In-Ga-Zn oxide (amorphous, 1:3:6 metal atomic ratio), Zn atom (bonded to 4 O; 3.75 Å from the defect) at an O vacancy (charge +2; the missing O was bonded to 1 In, 2 Ga and 1 Zn; nearest metals Zn at 2.3 Å, In at 2.6 Å, Ga at 2.8 Å, Ga at 2.9 Å and Ga at 3.1 Å) by DFT-r2SCAN (remark: not checked against measurements; a learned potential made the glass; without the cell's charged background, about 0.2 eV higher per unit of positive charge; with the core hole its sign may differ) → ΔE_B(Zn 1s, initial state) with respect to the pristine-film Zn average 0.31 eV, initial-state Zn 1s core-level shift (CLS) from the same atom's binding energy in the pristine structure 0.08 eV
a-InGaZnO₄, Zn atom (bonded to 4 O; 3.87 Å from the defect) at an O vacancy holding two H (charge 0; as two H on metals; the missing O was bonded to 3 In and 1 Zn; nearest metals In at 1.8 Å, Zn at 2.0 Å, In at 2.2 Å, In at 2.6 Å and Ga at 3.5 Å) by DFT-r2SCAN (remark: not checked against measurements; a learned potential made the glass; includes a lasting rearrangement of the glass; with the core hole its sign may differ) → ΔE_B(Zn 1s, initial state) with respect to the pristine-film Zn average 0.12 eV, initial-state Zn 1s core-level shift (CLS) from the same atom's binding energy in the pristine structure -0.09 eV
amorphous In-Zn-O with In:Zn = 1:3, Zn atom (bonded to 4 O; 3.70 Å from the defect) at an O vacancy (charge 0; the missing O was bonded to 2 In and 1 Zn; nearest metals Zn at 1.6 Å, In at 1.9 Å, In at 2.3 Å, Zn at 2.7 Å and Zn at 3.1 Å) by DFT-r2SCAN (remark: not checked against measurements; a learned potential made the glass; it may ionize in a larger cell; with the core hole its sign may differ) → ΔE_B(Zn 1s, initial state) with respect to the pristine-film Zn average -0.14 eV, initial-state Zn 1s core-level shift (CLS) from the same atom's binding energy in the pristine structure 0.01 eV
In-Ga-Zn oxide (amorphous, 5:1:6 metal atomic ratio), Zn atom (bonded to 4 O; 3.43 Å from the defect) at an O vacancy holding two H (charge +2; as one H on metal and a hydroxyl; the missing O was bonded to 2 In and 1 Ga; nearest metals Ga at 1.7 Å, In at 2.1 Å, Zn at 3.2 Å, In at 3.3 Å and Zn at 3.4 Å) by DFT-r2SCAN (remark: not checked against measurements; a learned potential made the glass; without the cell's charged background, about 0.2 eV higher per unit of positive charge; with the core hole its sign may differ) → ΔE_B(Zn 1s, initial state) with respect to the pristine-film Zn average -0.28 eV, initial-state Zn 1s core-level shift (CLS) from the same atom's binding energy in the pristine structure -0.07 eV
In-Ga-Zn oxide (amorphous, 4:2:3 metal atomic ratio), Zn atom (bonded to 4 O; 3.10 Å from the defect) at an O vacancy holding one H (charge +1; as H on metal; the missing O was bonded to 3 In; nearest metals In at 2.0 Å, In at 2.2 Å, In at 2.2 Å, Ga at 3.0 Å and Zn at 3.1 Å) by DFT-r2SCAN (remark: not checked against measurements; a learned potential made the glass; without the cell's charged background, about 0.2 eV higher per unit of positive charge; with the core hole its sign may differ) → ΔE_B(Zn 1s, initial state) with respect to the pristine-film Zn average -0.14 eV, initial-state Zn 1s core-level shift (CLS) from the same atom's binding energy in the pristine structure 0.06 eV
amorphous In-Ga-Zn oxide (In:Ga:Zn = 3:1:1), Zn atom (bonded to 4 O and 1 H; to 5 O without the defect; 1.87 Å from the defect) at an O vacancy holding two H (charge 0; as two H on metals; the missing O was bonded to 1 In and 3 Zn; nearest metals Zn at 1.9 Å, Zn at 2.1 Å, In at 2.1 Å, Zn at 2.8 Å and Zn at 3.3 Å) by DFT-r2SCAN (remark: not checked against measurements; a learned potential made the glass; with the core hole its sign may differ) → ΔE_B(Zn 1s, initial state) with respect to the pristine-film Zn average 0.51 eV, initial-state Zn 1s core-level shift (CLS) from the same atom's binding energy in the pristine structure 0.47 eV
In-Ga-Zn oxide (amorphous, 1:2:1 metal atomic ratio), Zn atom (bonded to 5 O; 3.47 Å from the defect) at an O vacancy holding two H (charge +2; as one H on metal and a hydroxyl; the missing O was bonded to 1 In, 2 Ga and 1 Zn; nearest metals Zn at 1.8 Å, In at 2.0 Å, Ga at 2.4 Å, Ga at 2.8 Å and Ga at 3.2 Å) by DFT-r2SCAN (remark: not checked against measurements; a learned potential made the glass; includes a lasting rearrangement of the glass; without the cell's charged background, about 0.2 eV higher per unit of positive charge; with the core hole its sign may differ) → ΔE_B(Zn 1s, initial state) with respect to the pristine-film Zn average 0.01 eV, initial-state Zn 1s core-level shift (CLS) from the same atom's binding energy in the pristine structure 0.13 eV
amorphous In-Ga-Zn oxide (In:Ga:Zn = 2:1:2), Zn atom (bonded to 4 O; 3.87 Å from the defect) at interstitial H (charge +1; as a hydroxyl; nearest metals In at 2.5 Å, Ga at 2.7 Å, In at 2.7 Å, In at 2.9 Å and Ga at 2.9 Å) by DFT-r2SCAN (remark: not checked against measurements; a learned potential made the glass; without the cell's charged background, about 0.2 eV higher per unit of positive charge; with the core hole its sign may differ) → ΔE_B(Zn 1s, initial state) with respect to the pristine-film Zn average 0.04 eV, initial-state Zn 1s core-level shift (CLS) from the same atom's binding energy in the pristine structure 0.18 eV
amorphous In-Ga-Zn oxide (In:Ga:Zn = 1:1:2), Zn atom (neighbours O at 1.82, 1.89 and 1.95 Å; nearest metal Zn at 2.68 Å; 3.0 Å from the defect) at an O vacancy (charge +2; the missing O was bonded to 2 In and 2 Zn; nearest metals Zn at 2.0 Å, In at 2.4 Å, In at 2.4 Å, Zn at 3.0 Å and Ga at 3.4 Å) by DFT-r2SCAN (remark: not checked against measurements; a learned potential made the glass; includes a lasting rearrangement of the glass; without the cell's charged background, about 0.2 eV higher per unit of positive charge; with the core hole its sign may differ) → ΔE_B(Zn 1s, initial state) with respect to the pristine-film Zn average 0.93 eV, initial-state Zn 1s core-level shift (CLS) from the same atom's binding energy in the pristine structure 1.53 eV
In-Ga-Zn oxide (amorphous, 3:1:2 metal atomic ratio), Zn atom (bonded to 4 O; 3.92 Å from the defect) at interstitial H (charge -1; as a hydroxyl; nearest metals In at 2.3 Å, In at 2.4 Å, In at 2.4 Å, In at 2.8 Å and In at 2.9 Å) by DFT-r2SCAN (remark: not checked against measurements; a learned potential made the glass; it may ionize in a larger cell; metals trap two of the electrons, and in HSE06 such forms are almost never as stable as charge +1; without the cell's charged background, about 0.2 eV higher per unit of positive charge; with the core hole its sign may differ) → ΔE_B(Zn 1s, initial state) with respect to the pristine-film Zn average -0.17 eV, initial-state Zn 1s core-level shift (CLS) from the same atom's binding energy in the pristine structure -0.01 eV